compound  symmetry  system  method  ionization energy [eV]
(001)-oriented orthorhombic BaCl2 surface  #62  9.4 Å thick  HSE06@PBE  7.83
(001)-oriented rutile HfO2 surface  -  4.8 Å thick  r2SCAN  4.94